First-principles data

ordered Sn0.5Si0.5O2 in C2, #5; PBEsol; volume: 18 A^3/atom
C3Si5 in Cm; PET-MAD-S 1.6 (machine-learned potential); ΔHf: 0.2 eV per atom
Fe6PtNi in P4/mmm, #123, -1% (001) biaxial strain; PBEsol; magnetic moment per atom: 2.1 Bohr magnetons per atom
ordered Zr0.25Ti0.75O2 in P2/m, #10, -2% (010) biaxial strain; r2SCAN (remark: without LO-TO splitting); highest Γ-point phonon frequency: 841 1/cm
ordered In0.5Ga0.5N in Pmn2_1, #31, +1% (001) biaxial strain; PET-OMat-S (machine-learned potential); volume: 14 A^3/atom
ordered In0.75Ga0.25P in Amm2, #38, -0.75% (001) biaxial strain; PET-MAD-S 1.6 (machine-learned potential); energy relative to the unstrained structure: 0.789 meV per atom; mean in-plane normal stress in the tension-positive convention: -0.699 GPa
GeSi3C3Sn in Cm, #8; PBE; near-Fermi-level density of states (DOS, window half-width ≈ 0.2 eV): 0.126 states/eV per atom
ordered Ge0.25Si0.75 in P3m1, #156; HSE06@PBE; computed VBM–CBM gap: 1.0 eV
η-Cu2In in P63/mmc, at 10 GPa; MS2; near-Fermi-level density of states (DOS, window half-width ≈ 0.2 eV): 0.162 states/eV per atom
ordered MnS0.5Se0.5 in P-6m2, #187, uniaxial strain ε = +1% along [1-100]; PBEsol; average lateral strain: -0.074 %
Ag3In3Bi2 in Pm, #6, pressure: 1.5 GPa; PBEsol; volume: 23 A^3/atom
Pd2Ge in P63/mmc, at 12 GPa; PBE; lattice parameter along the a axis: 4.254 angstrom; unit-cell edge length c: 5.486 angstrom; density ρ: 11.03 g/cm3; nearest-neighbor distance averaged over all atoms: 2.552 angstrom; smallest first-neighbour distance of palladium: 2.456 angstrom; distance from Pd to its farthest first-shell neighbor: 2.813 angstrom [measured: Pd2Ge (Fe2P type, P-62m) at ambient pressure: density = 10.69 g/cm³ (X-ray density)]
ordered Hf0.5Ti0.5Si0.5Ge0.5 in Pm, #6; MACE-MPA-0 (machine-learned potential); volume: 17 A^3/atom
SnHgSe2, sheet; HSE06; computed VBM–CBM gap: 0.0 eV
Ta2Ir3Pt3B2 in P4mm, #99, at the lattice parameters of Hf2Ir3Pt3B2; PBE; near-Fermi-level density of states (DOS, window half-width ≈ 0.2 eV): 0.396 states/eV per atom
PbSi4C3Ge2 in R3m, #160, pressure: 2 GPa; r2SCAN+rVV10; ΔV/V: -2.127 %